{"compound": "NiGa2", "space_group": "P-3m1", "method": "MACE-MPA-0 (machine-learned potential)", "formation energy [eV per atom]": -0.17}
{"compound": "NaHgF₂", "space_group": "#166", "method": "r2SCAN meta-GGA", "formation energy [eV per atom]": -1.94}